Q: What does r2SCAN on HSE06 geometries give for a titanium dopant on a magnesium site neighboring an aluminum dopant on a magnesium site in MgO (charge +1, spin 1, about C2v symmetry, nucleus: O with 1 Al at 1.96 Å, 4 Mg at 2.08 to 2.30 Å and 1 Ti at 2.16 Å, 2.16 Å from the atom with the most spin, mean of 2 alike)?
A: The quadrupole coupling eQVzz/h of ¹⁷O is -1.30 MHz and the net spin on the atom (in its Voronoi cell) is 0.041 electrons.

Task: estimate the r2SCAN meta-GGA result for a silicon dopant on a hafnium site neighboring an aluminum dopant on a hafnium site in ferroelectric orthorhombic HfO2 (charge -1, C1 symmetry, local vibrational mode: the 3rd highest of 3) (remark: may lie within the host's longitudinal optical band).
Answer: share of the mode's kinetic energy (on the defect's Si) 0.39, share of the mode's kinetic energy (on an O 1.67 Å from the defect's Si) 0.32, share of the mode's kinetic energy (on an O 1.68 Å from the defect's Si) 0.10 and share of the mode's kinetic energy (on an O 1.66 Å from the defect's Si) 0.03

Task: estimate the r2SCAN with HSE06 band edges result for a nickel dopant on a magnesium site in cubic MgZn3Se4 in P-43m, No. 215 (atomically ordered alloy) (remark: this method missed its lab check on levels).
Answer: zero phonon line (hole capture at charge -1) 2.04 eV, relaxation energy (hole capture at charge -1) 0.23 eV, mean phonon energy (hole capture at charge -1) 21 meV, lower bound on the Huang Rhys factor (hole capture at charge -1) 11.0, classical barrier to nonradiative capture (hole capture at charge -1) 3.55 eV and emission width at 300 K (hole capture at charge -1) 0.26 eV

Q: What does r2SCAN meta-GGA give for a silver dopant on a gallium site in GaP (μ_tot(q = -1) = 1 μB, μ_tot(q = -2) = 0 μB) (remark: such energies were too low in their lab check)?
A: The vertical emission energy if radiative (electron capture at charge -1) is 1.05 eV, the vertical photoionization energy (electron release from charge -2) is 1.26 eV, the vertical emission energy if radiative (hole capture at charge -2) is 0.59 eV and the vertical photoionization energy (hole release from charge -1) is 0.80 eV.

Q: What does transition-state theory with Eckart tunneling on ωB97M-V//ωB97X-D3(BJ) give for the gas-phase protolysis Nb(N(CH3)2)5 + CH3CH(CH3)OH → Nb(CH3CH(CH3)O)(N(CH3)2)4 + HN(CH3)2 (remark: this method missed its lab check on rates; overstated, as the saddle lies below the reactants)?
A: The log10 of the rate constant in cm³ molecule⁻¹ s⁻¹ (100 °C, high-pressure limit) is -14.7, the log10 of the rate constant in cm³ molecule⁻¹ s⁻¹ (200 °C, high-pressure limit) is -15.2, the log10 of the rate constant in cm³ molecule⁻¹ s⁻¹ (300 °C, high-pressure limit) is -15.4 and the log10 of the rate constant in cm³ molecule⁻¹ s⁻¹ (400 °C, high-pressure limit) is -15.6.

Q: What does ωB97M-V//r2SCAN+rVV10 give for the etch step *Ti + *OH + HCl(g) → *Ti-Cl + H2O(g) (HCl turning OH into H2O) on hydroxylated anatase TiO2(001), with 4.7 terminal OH per nm² (1.28 nm² cell) (remark: not checked against measurements)?
A: The activation barrier (from the adsorbed state) is 0.46 eV, the transition-state energy (relative to the separated reactants) is 0.08 eV and the reverse barrier (from the adsorbed products) is 0.56 eV.

Q: What does CCSD(T)//ωB97X-D3(BJ) give for the gas-phase oxidative addition RhCp + PH3 → RhH(PH2)Cp (remark: the same calculation in ωB97M-V missed its lab check on activation energies; one step's saddle wasn't found in DFT; its basis overbinds saddles with such heavy atoms, so the barrier is probably too low)?
A: The transition-state enthalpy at 298 K (relative to the separated reactants, triplet path, step 2 of 2) is -128.3 kJ/mol.

Q: What does RPBE on rescaled r2SCAN geometries give for the Cu_Ru-N_i pair in cubic RuAl in Pm-3m, No. 221 (CsCl prototype, 108-site supercell, pair distance 2.18 Å, 2 common host neighbours, N coordinated by 2 Al and 3 Ru) (remark: not checked against measurements)?
A: The binding energy (positive if they attract) is -0.204 eV.